crystal	space group	system	theory	result
hexagonal AuSn	P63/mmc	NiAs-type structure, in shear on (0001) along [2-1-10], other stresses relaxed	r2SCAN	strain along the plane normal under 1.4% shear 0.0 %; strain along the plane normal under 3.5% shear 0.0 %; strain along the plane normal under 7% shear 0.1 %; strain along the plane normal under 10.5% shear 0.4 %; strain along the plane normal under 14% shear 0.9 %
hexagonal BN (boron nitride)	P63mc	wurtzite structure, in shear on (0001) along [1-100], other stresses relaxed	r2SCAN	strain along the plane normal under 1.4% shear 0.0 %; strain along the plane normal under 3.5% shear 0.0 %; strain along the plane normal under 7% shear 0.1 %; strain along the plane normal under 10.5% shear 0.3 %; strain along the plane normal under 14% shear 0.5 %; strain along the plane normal under 17.5% shear 0.7 %